Task: estimate the r2SCAN+rVV10 result for the reaction O-Ta(NMe2)2(OH)2* + H2O → O-Ta(NMe2)(OH)3* + HNMe2 (co-reactant's ligand exchange; following O-H* + Ta(NMe2)5 → O-Ta(NMe2)4* + HNMe2 and then O-Ta(NMe2)4* + H2O → O-Ta(NMe2)3(OH)* + HNMe2 and then O-Ta(NMe2)3(OH)* + H2O → O-Ta(NMe2)2(OH)2* + HNMe2; the grafted Ta is bonded to one O and one OH of the surface) on α-cristobalite SiO2(101) at a hydroxyl coverage of 4.9 nm⁻² (one OH per silanol Si) (periodic cell with a 1.63 nm² cross section).
Answer: highest occupied level of the slab (after the step, with any gaseous product gone, relative to vacuum) -5.81 eV, lowest unoccupied level of the slab (after the step, with any gaseous product gone, relative to vacuum) -2.23 eV and change in the cell's outward dipole (after the step, with any gaseous product gone, from the surface before the step) -0.17 e Å

Task: estimate the RPBE//rev-vdW-DF2 result for the reaction SiH3CH3* → CH3* + SiH3* on Si-terminated tetragonal MoSi2(112) precovered with 12.1 O per nm² (1.24 nm² cell) (remark: the surface itself rearranges; the layer has a lower arrangement that the search missed; may include a further rebuilding of the surface; only an estimate, as no saddle converged).
Answer: activation barrier from the adsorbed reactant 1.79 eV

Q: What does r2SCAN on HSE06 geometries give for the (Au_Si + Sb_Si) complex in silicon (+1 charge state, S = 1/2, symmetry close to Cs) (remark: the ground state is unsure)?
A: The net spin on all the Au atoms is 0.16 electrons, the net spin on all the Sb atoms is 0.01 electrons and the net spin on all the Si atoms is 0.83 electrons.

Q: What does DFT-r2SCAN give for a Zn atom (bonded to 4 O; 3.37 Å from the defect) at interstitial H (charge -1; as a hydroxyl; nearest metals Zn at 2.4 Å, Zn at 2.4 Å, Zn at 2.4 Å, Zn at 2.6 Å and Zn at 2.7 Å) in amorphous indium zinc oxide with an atomic In:Zn ratio of 1:5 (remark: such values missed their lab check; a learned potential made the glass; metals trap two of the electrons, and in HSE06 such forms are almost never as stable as charge +1; includes a lasting rearrangement of the glass)?
A: The quadrupole coupling C_Q of ⁶⁷Zn is 21.8 MHz and the field-gradient asymmetry η is 0.83.